Calculated properties

trigonal Sn5Ge5Si2 (space group P3m1), Al incorporated on the Ge sublattice (AlGe) (site 1 of 5), 1 in 15 by LDA (remark: doubtful: it includes the strain energy of another functional's geometry) => ΔE_sub 0.3 eV
rhombohedral beryllium telluride (space group R-3m), As incorporated on the Te sublattice (AsTe), 1 in 26 by TM (remark: doubtful: it includes the strain energy of another functional's geometry) => ΔE_sub 0.8 eV
RbTlS5 (space group Cm), Te substituting for S (site 3 of 3), 1 in 20 by r²SCAN => ΔE_sub 0.2 eV
Cu2ZnGeTe4 (space group I-4), Mn substituting for Zn, 1 in 4 by optB88-vdW (remark: doubtful: it includes the strain energy of another functional's geometry) => ΔE_sub 0.7 eV
hexagonal Ti4SiC2S (space group P-6m2), P incorporated on the C sublattice (PC), 1 in 8 by LDA (remark: doubtful: it includes the strain energy of another functional's geometry) => ΔE_sub 0.9 eV
Pd13Te3 (space group Fd-3m), Ni substituting for Pd (next to 1 Te), 1 in 26 by PBEsol => ΔE_sub 0.5 eV
tetragonal Ba3NiN2O (space group P4/mmm), P incorporated on the O sublattice (PO), 1 in 4 by HSE06 (remark: doubtful: it includes the strain energy of another functional's geometry) => ΔE_sub 4.8 eV
cubic nickel disilicide (space group Fm-3m), Cr incorporated on the Ni sublattice (CrNi), 1 in 16 by HSE06 (remark: doubtful) => ΔE_sub 1.1 eV
YbBO3 (space group R-3c), Ga substituting for B, 1 in 8 by PBEsol => ΔE_sub 2.9 eV
orthorhombic ordered SrAg2Sn0.5Ge1.5 (space group C222), Pd incorporated on the Ag sublattice (PdAg) (site 1 of 3), 1 in 12 by r²SCAN+rVV10+SOC (remark: doubtful: it includes the strain energy of another functional's geometry) => ΔE_sub -0.9 eV
monoclinic Ca2LaCu4Si4 (space group C2/m), Ag incorporated on the Cu sublattice (AgCu) (3-fold site), 1 in 12 by WC (remark: doubtful: it includes the strain energy of another functional's geometry) => ΔE_sub 0.2 eV
trigonal Ti2SiMoC4 (space group P3m1), Sb incorporated on the Si sublattice (SbSi) (site 1 of 2), 1 in 6 by r²SCAN+rVV10 (remark: doubtful: it includes the strain energy of another functional's geometry) => ΔE_sub 2.1 eV
L10 CoPt, Lu incorporated on the Pt sublattice (LuPt), 1 in 16 by r²SCAN => ΔE_sub -0.2 eV
tetragonal TaV2Ga (space group P4/mmm), Pb incorporated on the Ga sublattice (Pb_{Ga}), 1 in 8 by PBEsol => ΔE_sub 1.8 eV
UFe2P2 (space group I4/mmm), Ru substituting for Fe, 1 in 10 by PET-OMat-S (machine-learned potential) => ΔE_sub 0.3 eV
PbSn2S3 (space group P-3m1), Sb substituting for Pb, 1 in 4 by mBEEF (remark: doubtful: it includes the strain energy of another functional's geometry) => ΔE_sub 1.5 eV
triclinic TaMo3S4Se4 (space group P1), P incorporated on the Se sublattice (PSe) (site 3 of 4), 1 in 8 by rVV10 => ΔE_sub 1.1 eV
hexagonal Ti2InN (space group P6_3/mmc), Pt incorporated on the Ti sublattice (PtTi), 1 in 16 by BEEF-vdW (remark: doubtful: it includes the strain energy of another functional's geometry) => ΔE_sub 2.3 eV
Chevrel-phase Mo6SnSe8, As incorporated on the Sn sublattice (AsSn), 1 in 4 by HSE06 (remark: doubtful: the cells may differ in a second way, such as a distortion that only some of them made, so their differences needn't come from the stated change) => ΔE_sub 1.2 eV
Sc2Ag3Ga2 (space group C2/m), Zn substituting for Ga, 1 in 8 by r²SCAN+SOC (remark: doubtful: it includes the strain energy of another functional's geometry) => ΔE_sub 0.3 eV
NiAs-type CoSb (space group P63/mmc), Bi substituting for Sb, 1 in 16 by r²SCAN+SOC (remark: doubtful: it includes the strain energy of another functional's geometry) => ΔE_sub 1.0 eV
orthorhombic Cd3S2Te (space group Fdd2), Cl incorporated on the S sublattice (ClS) (site 3 of 3), 1 in 8 by r²SCAN => ΔE_sub 0.8 eV
orthorhombic Hf3CSb (space group Cmcm), B incorporated on the C sublattice (BC), 1 in 6 by r²SCAN => ΔE_sub 0.7 eV
orthorhombic K4ZnBi2 (space group C222_1), Sb incorporated on the Bi sublattice (SbBi), 1 in 8 by HSE06 (remark: doubtful: it includes the strain energy of another functional's geometry) => ΔE_sub -0.2 eV
monoclinic lithium orthotantalate (space group P2/c), Pt incorporated on the Li sublattice (PtLi) (site 3 of 3), 1 in 12 by MACE-MPA-0+D3(BJ) (machine-learned potential) => ΔE_sub 7.0 eV
Pb4SSe3 (space group P-1), Te substituting for S, 1 in 4 by HSE06 (remark: doubtful: it includes the strain energy of another functional's geometry) => ΔE_sub 0.4 eV
hexagonal hafnium ditelluride (space group P6_3mc), Ta incorporated on the Hf sublattice (TaHf), 1 in 8 by r²SCAN (remark: doubtful: it includes the strain energy of another functional's geometry) => ΔE_sub 2.0 eV
orthorhombic ordered ZrBr2.5Cl0.5 (space group Amm2), Ti incorporated on the Zr sublattice (TiZr), 1 in 8 by vdW-DF2 (remark: doubtful: it includes the strain energy of another functional's geometry) => ΔE_sub 0.4 eV
cubic Mg3Co4Si4 (space group I-43m), Zn incorporated on the Mg sublattice (ZnMg), 1 in 12 by r²SCAN => ΔE_sub 0.8 eV
monoclinic silicon (space group P2_1/m), substitutional C (CSi) (site 6 of 9), 1 in 36 by r²SCAN+SOC (remark: doubtful: it includes the strain energy of another functional's geometry) => ΔE_sub 1.6 eV
cubic tungsten(VI) oxide, Ag incorporated on the W sublattice (AgW), 1 in 8 by MS2 => ΔE_sub 12.6 eV
Pt3Pd5 (space group R-3m), Ni substituting for Pd (site 3 of 3), 1 in 20 by WC (remark: doubtful: it includes the strain energy of another functional's geometry) => ΔE_sub 0.1 eV